Sr3CaS2O2 in Cmmm by MACE-MPA-0+D3(BJ) (machine-learned potential) → elastic Debye temperature 398.8 K
NiPtSn2 in P-3m1 by hybrid DFT (HSE06) → elastic Debye temperature 271.5 K
MgHfIrRh in F-43m, #216 by DFT-PBEsol → elastic Debye temperature 322.2 K
Na2YAgI5Br in P1, #1 by DFT (r2SCAN) → elastic Debye temperature 110.2 K
Zr2TiPt in P4/mmm, #123 by DFT (LDA) → elastic Debye temperature 293.1 K
V5Co in Cmmm, #65 by DFT-PBEsol → elastic Debye temperature 437.9 K
RbScTe2 in P63/mmc, #194 by DFT-PBEsol → elastic Debye temperature 203.1 K
HfAg2Au in I4/mmm, #139 by DFT-PBEsol → elastic Debye temperature 230.0 K